Task: estimate the rigid-ion Morse (force field) result for BaSrO2 (Pmma).
Answer: mixing energy relative to BaO and SrO in the P63/mmc structure 36.39 meV/atom